DFT results

crystal  symmetry  functional  mean distance from Si to its 8 nearest neighbours [Å]  mean distance from Ge to its 8 nearest neighbours [Å]
PtPdNi2Si2Ge2  Pm, monoclinic  PBEsol  2.546  2.565